Simulation summary

When a Ga-for-Ti substitution in potassium metatitanate (space group Cmcm) is calculated with r2SCAN with HSE06 band edges, the emission width at 300 K (electron capture at charge 0) is 0.62 eV.
When F vacancy in LiAsF6 (space group R-3) is calculated with r2SCAN with HSE06 band edges, the emission width at 300 K (hole capture at charge 0) is 0.99 eV.